r2SCAN+rVV10 predicts that P42/nmc tetragonal Hf0.5Zr0.5O2, Gd on 6.25% of cation sites, compensating O vacancies on 1.56% of O sites (clamped to the polar phase's (111) plane at +2% biaxial strain, in its own lowest orientation, one quasi-random Hf15Zr15Gd2O63 cell) (remark: the tetragonal cell is distorted, and is tetragonal only on average) has a mean Z* of Gd of 4.03 e, a mean Z* of Hf of 5.16 e, a mean Z* of Zr of 5.34 e and a mean Z* of O of -2.63 e.
r2SCAN+rVV10 gives Gd-substituted polar orthorhombic ZrO2 with Gd on 6.25% of cation sites and 1.56% of the O sites vacant to compensate it ((001) film at -1% biaxial strain, one quasi-random Zr30Gd2O63 cell) a mean Z* of Gd of 4.07 e, a mean Z* of Zr of 5.35 e and a mean Z* of O of -2.68 e.